Calculated properties

[HSE06] h-BN (space group P63/mmc), B on N's site, at the measured lattice, charge -1, spin 1/2, about C3v symmetry: total spin-up minus spin-down population of the B atoms = 0.83 electrons, total spin-up minus spin-down population of the N atoms = 0.17 electrons